r²SCAN run on Hf4Co3Au [Pm, #6] finished: cell volume per atom = 16.7 A^3/atom
r²SCAN run on GeSi10C5 [P3m1], at 16 GPa finished: cell volume per atom = 11.5 A^3/atom